{"compound": "LiAlSe2", "space_group": "I-42d, tetragonal", "method": "GGA-PBEsol", "C13 [GPa]": 35.13, "C33 [GPa]": 51.72, "C44 [GPa]": 26.52, "Poisson's ratio (Hill)": 0.313, "longitudinal sound velocity vl (polycrystalline) [km/s]": 4.227, "vt (polycrystal) [km/s]": 2.207}
{"compound": "Ba2FePtO6", "space_group": "Fm-3m, cubic", "system": "-0.8% biaxial strain in the (110) plane", "method": "GGA-PBEsol", "DOS within ~0.2 eV of EF [states/eV per atom]": 0.449, "degree of spin polarisation around EF [%]": -12.42, "maximum atom-resolved spin moment [μB]": 3.359, "strain energy Es [meV atom⁻¹]": 1.672, "average in-plane normal stress (+ tensile, − compressive) [GPa]": -2.319}